Computed values

Calculations on the Mg_{Al} defect in zinc-blende aluminium antimonide ([defect] = 1×10²⁰ cm⁻³, q = -1, ignoring scattering from mobile carriers) with PBEsol (partly with r2SCAN force constants) + T-matrix and Boltzmann transport (remark: the same calculation in r2SCAN missed its lab check on dopants that give free carriers; the defect's scattering is probably a little low) yield a κ_L at 200 K of 38.0 W/m·K, a κ_L at 400 K of 19.9 W/m·K and a κ_L at 600 K of 13.3 W/m·K.
Calculations on the surface reaction SiClN(C(CH₃)(NCH(CH₃)₂))(CH(CH₃)₂)(ads) → iPr-amd(ads) + SiCl(ads) on the Co/Si termination of CoSi(100) (iPr-amd: N,N'-diisopropylacetamidinate) with RPBE//rev-vdW-DF2 yield an E_a from the adsorbed reactant of 0.20 eV.